Simulation summary

At the ωB97X-D3(BJ) level, the abstraction reaction SiH3N(CH3)2 + Cl → SiH2N(CH3)2 + HCl in the gas phase shows a length of the reacting Si–H bond in the first reactant of 1.49 Å, a MBO(Si–H) for the reacting bond in the first reactant of 0.95 and a q_Hirshfeld(Si) in the first reactant of 0.34 e.